Computed values

* MgHf2C (space group R-3m), (11-20) surface, 4.9 Å film: PBEsol near-Fermi-level density of states (DOS, window half-width ≈ 0.2 eV) 1.100 states/eV per atom
* FeCo2NiB4 (space group Pm, no. 6): OFR2 near-Fermi-level density of states (DOS, window half-width ≈ 0.4 eV) 0.383 states/eV per atom
* Rh3IrGe4 (space group Pm, no. 6), neutral Ge on the Ir site, 32-atom cell, from the pure elements: PBEsol E_f 1.13 eV
* Mn3Al4 (space group I4/mmm, no. 139), Re on the Mn site (8-fold site), 1 in 15: r2SCAN (remark: doubtful: the cells may be in different spin or electronic states, so their differences needn't come from the stated change) ΔE_sub 0.53 eV
* Nb6RuIn (space group Pm-3, no. 200): mBEEF near-Fermi-level density of states (DOS, window half-width ≈ 0.4 eV) 0.750 states/eV per atom
* ordered CdS0.4Te0.6 (space group Imm2, no. 44): GAM conduction-band effective mass 0.09 m₀
* Sc2ZnAl3 (space group R-3m), Lu substituting for Sc, 1 in 8: r2SCAN+SOC near-Fermi-level density of states (DOS, window half-width ≈ 0.4 eV) 0.620 states/eV per atom
* U2RhC2 (space group I4/mmm), B substituting for C, 1 in 10: PBEsol near-Fermi-level density of states (DOS, window half-width ≈ 0.4 eV) 1.658 states/eV per atom, spin polarization P close to the Fermi level 35.84 %, M_tot per cell 7.045 μB, largest single-site spin moment (m_max) 0.604 μB
* Nb3Si2 (space group P4/mbm), Ir substituting for Nb (6-fold site), 8.33% Ir: r2SCAN (remark: doubtful: the average over energy may be far from the value at the Fermi level itself, and can even change the other way) near-Fermi-level density of states (DOS, window half-width ≈ 0.4 eV) 0.544 states/eV per atom
* CaIrSn3 (space group I4mm, no. 107): r2SCAN near-Fermi-level density of states (DOS, window half-width ≈ 0.2 eV) 0.360 states/eV per atom
* Ti3Co4Ni2Al3 (space group P4mm), neutral Ti-on-Ni antisite (13-fold site), 48-atom cell: PBEsol (remark: doubtful) M_tot per cell 0.120 μB, largest single-site spin moment (m_max) 0.144 μB
* TiWMo2Si8 (space group P4/mmm), Ag substituting for Mo, 1 in 8: r2SCAN+rVV10 near-Fermi-level density of states (DOS, window half-width ≈ 0.4 eV) 0.237 states/eV per atom
* Zr2TiMo3N6 (space group P312, no. 149), neutral Mo vacancy (site 1 of 3), 36-atom cell, from the pure elements: HSE06 (remark: doubtful: it includes the strain energy of another functional's geometry) E_f 1.64 eV
* HgGaTeI (space group P3m1, no. 156): r2SCAN+rVV10 (remark: doubtful) conduction-band effective mass 0.27 m₀
* RhPt2Zn (space group Cmmm), neutral Pt vacancy, 32-atom cell, from the pure elements: BEEF-vdW (remark: doubtful: it includes the strain energy of another functional's geometry) E_f 1.43 eV
* Sr6Zn5Al (space group Cmmm), (100) surface, 8.1 Å film: HSE06 electron work function 2.79 eV
* Sn4PtS8Se2 (space group Cm), sheet, 2 layers: HISS (remark: doubtful: the reference from which the result counts may be unsound) conduction band minimum below the vacuum level 4.79 eV
* SbS2 (space group C2/m): LDA calculated band gap E_g 1.00 eV
* HfMo2CrN4 (space group Pm), neutral Hf vacancy (site 2 of 2), 32-atom cell: r2SCAN mean radial displacement of the defect's first coordination shell (positive outward) 0.037 Å, displacement d_max of the most displaced host atom 0.265 Å
* Ni2HfGe2 (space group P4/nmm, no. 129): PBEsol volume per atom 14.3 Å3/atom
* Pd2Au4In3, (001) thin film, about 8 Å thick (on the ordered crystal's own axes), with Ag for the outermost In: PBEsol near-Fermi-level density of states (DOS, window half-width ≈ 0.2 eV) 0.382 states/eV per atom
* InNiGe (space group F-43m, no. 216), (110) slab, 10.4 Å film: HSE06 calculated band gap E_g 0.00 eV
* FePtNi (space group C2, no. 5): PBEsol ΔE_f -0.14 eV atom⁻¹
* Ni3AuInBi (space group P3m1, no. 156): SevenNet-0 (machine-learned potential) ΔE_f 0.02 eV atom⁻¹
* MgPt2In (space group I4/mmm, no. 139), (100) slab, 10.4 Å film: HSE06 near-Fermi-level density of states (DOS, window half-width ≈ 0.2 eV) 0.324 states/eV per atom
* CaZrO3, (010) thin film, about 10 Å thick (on the ordered crystal's own axes): HSE06 calculated minimum direct band gap 2.750 eV
* ordered InP0.75As0.25 (space group R3m, no. 160), (11-20) slab, 8.4 Å film: HSE06 E_vac − E_VBM 5.56 eV
* La4As2SbBi (space group P2/m, no. 10): TM near-Fermi-level density of states (DOS, window half-width ≈ 0.4 eV) 0.201 states/eV per atom
* Th2NSbO (space group I-4m2, no. 119), (100) slab, 10.0 Å film: SCAN+rVV10 electron work function 2.97 eV
* ordered Cd0.5Zn0.5S (space group Pmn2_1, no. 31), (110) slab, 6.8 Å film: HSE06 specific surface energy 0.35 J m-2
* SrAuAs (space group P-6m2, no. 187), Hg on the Au site (site 2 of 2), 1 in 12: SevenNet-l3i5 (machine-learned potential) ΔE_sub 0.64 eV
* Ga4TeSe3 (space group Pmn21), Br substituting for Te, 1 in 4: LDA (remark: doubtful: it includes the strain energy of another functional's geometry) ΔE_sub -0.13 eV